According to PET-OMAD-S (machine-learned potential), NbAg [Pm-3m] has a relative energy E_rel (reference: Pmma structure) of 237.6 meV per atom.
According to GGA-PBEsol, LaHfNO2 [I212121] has a relative energy E_rel (reference: Pmma structure) of -125.8 meV per atom.
At the r2SCAN+D3(BJ) level, 2H-SiC [P63mc] (started as wurtzite) (remark: doubtful: it includes the strain energy of another functional's geometry) shows a relative energy E_rel (reference: Pmma structure) of -904.6 meV per atom.